With RPBE//rev-vdW-DF2, we obtain for the reaction Hf(HCl)CpNCl2* → HfCpNCl2* + HCl* on Hf/N-terminated HfN(100) (remark: an adsorbate's ring lies on the surface, and has nearly left its metal; freeing the products takes more than this barrier; only an estimate, as no saddle converged; a reactant or product has no intact minimum; the top lies below the separated reactants or products) an activation barrier from the adsorbed reactant of -0.01 eV.
Calculations on the bond-breaking step CH3CH2OH* → CH3CHOH* + hydrogen adatom on ruthenium (0001) with a preadsorbed PF3 density of 2.9 nm⁻² (surface cell area 1.02 nm²) with RPBE//rev-vdW-DF2 yield an activation barrier from the adsorbed reactant of 0.85 eV, a reverse activation barrier from the separately adsorbed products of 0.68 eV and an energy of the transition state less that on the clean surface, both relative to the gas of 0.02 eV.